At the r2SCAN+rVV10 level, ordered Ga0.5Al0.5S [No. 15] shows a K0 of 23 GPa.
According to a hydrogen-like model (on r2SCAN+rVV10's band mass), a Br dopant on a S site in CdGaSbS [No. 160] (remark: a hydrogen-like estimate) has a deepest defect level from the nearest band edge (HSE06) of 0.01 eV and an EC − ED for Br (HSE06) of 0.01 eV.
According to HSE, Ba5Zn3O [No. 129] has a calculated energy band gap of 0.0 eV.
At the r2SCAN+rVV10 level, MgCl2 [No. 122] shows a calculated direct gap Eg^dir of 5.84 eV. Experimentally, MgCl2 (R-3m) has a band gap of 9.2 eV.
At the GGA-PBEsol level, Sn4SbTe2 [No. 166] shows a calculated energy band gap of 0.0 eV.
At the r²SCAN level, the (01-13) surface of HgSi2O4 [P3m1] (remark: perhaps lowered by a distortion) shows a specific surface energy of 0.7 J m⁻².
According to DD-RSH-CAM, V2O5 [No. 12] has a calculated energy band gap of 5.0 eV. As measured, V2O5 (Pmmn) has a band gap of 2.3 eV.
At the HSE level, X2 phase Y2SiO5 (carriers: electrons) shows a me* (HSE06, lightest direction) of 0.55 m₀, an effective mass m* of electrons along the axis of largest mass from the HSE06 hybrid functional of 0.61 m₀, an assured conduction-band density of states effective mass at the HSE06 level of 0.56 m₀, a HSE06 conduction-band complexity factor of 1, an assured electron complexity factor (HSE06) of 1 and a min[E_CB2(k) − E_CB1(k)] for k near the CBM (HSE06) of 0.44 eV.
According to HSE06+D3, GaGeSe [R-3m] has a cell volume per atom of 23 Å3/atom.
According to r²SCAN, Sc5Ru4Ga [No. 65] has a modulus of rigidity of 64 GPa and an E of 167 GPa.
According to r²SCAN, Sr2HfTiO6 [P21/c] has a D_calc of 6.46 g/cm³, a signed distance to the hull of all other phases (positive above) of 12 meV/atom and a cohesion energy of 6.71 eV/atom.
According to HSE, Ba2CuInO3Te [No. 129] has a calculated direct gap Eg^dir of 0.84 eV and a calculated Eg^SOC of 0.61 eV.
At the r²SCAN level, HfO [Fm-3m] shows a cell volume per atom of 12 Å3/atom.
At the HSE level, Ge2Se3S [P42/nmc] shows a calculated direct gap Eg^dir of 1.53 eV.
According to r²SCAN, Mg2RhBeB5 [No. 55] has an E_f of -0.2 eV/atom.
At the r²SCAN level, BaNb2O6 [No. 147] shows a K0 of 90 GPa.
According to HSE, Li12WMo5O24 [P1] has an E_f of -2.2 eV/atom.
According to r²SCAN, Zr3C2Sb2 [R-3m] has an E_f of -0.8 eV/atom.
At the r2SCAN+U level, Ca8La8MnFe8Ta7O48 [P1] shows a cell volume per atom of 12 Å3/atom.
At the r2SCAN+rVV10, against HSE06's band edges level, interstitial H in In6Al6SbAs11 [No. 17] shows a donor level below the CBM of 0.68 eV, an acceptor level above the VBM of 0.65 eV, an ionisation energy of the defect's deepest level with respect to the closer band edge of 0.65 eV and a defect formation energy of interstitial hydrogen in the +1 charge state for EF at the top of the valence band of 1.21 eV.
At the r²SCAN level, a (10-12) slab of Ba10V6O25 [No. 174] (remark: perhaps lowered by a distortion) shows a specific surface energy of 0.6 J m⁻².
At the r2SCAN+rVV10, against HSE06's band edges level, interstitial H in Ag2SiAs2 [I-42d] shows a donor level below the CBM of 0.09 eV, an acceptor level above the VBM of 0.41 eV, an ionisation energy of the defect's deepest level with respect to the closer band edge of 0.09 eV and a defect formation energy of interstitial hydrogen in the +1 charge state for EF at the top of the valence band of 1.47 eV.
At the r2SCAN+U+rVV10 level, Cu(HSO4)2 [No. 2] shows a cell volume per atom of 11 Å3/atom.
At the r²SCAN level, Ni8Sb11Te5 [No. 146] shows a cell volume per atom of 21 Å3/atom.
According to r²SCAN, Ta2Co5Ni [No. 38] has a net magnetic moment μ of 0.4 μ_B/atom.
At the DD-r2SCANH with spin-orbit coupling level, Cu2Mg7Zn19Te27 [No. 44] shows a calculated energy band gap of 2.1 eV.
At the r²SCAN level, CaRuO4 [No. 60] shows a cell volume per atom of 13 Å3/atom.
At the DD-RSH-CAM with spin-orbit coupling level, Zn4Ga3Al5O16 [No. 155] shows a calculated Eg^dir − Eg (DD-RSH-CAM) of 0.06 eV.
At the r2SCAN+rVV10 level, Cs7TlSbTe4F23 [No. 1] shows a D_calc of 4.66 g/cm³, a signed distance to the hull of all other phases (positive above) of 92 meV/atom and a cohesion energy of 3.66 eV/atom.
At the r²SCAN level, the (11-2) surface of Sc2Zr3CoNi4Sn5 [C2] shows a specific surface energy of 1.6 J m⁻².
According to r2SCAN+rVV10, AgCdZnTe3 [No. 164] has a D_calc of 6.18 g/cm³, a signed distance to the hull of all other phases (positive above) of 110 meV/atom, a cohesion energy of 2.54 eV/atom and a density of states at the Fermi energy of 0.46 per eV per atom.
At the r²SCAN level, BeSiP2 [Pna21] shows a D_calc of 2.46 g/cm³, a signed distance to the hull of all other phases (positive above) of 13 meV/atom and a cohesion energy of 4.25 eV/atom.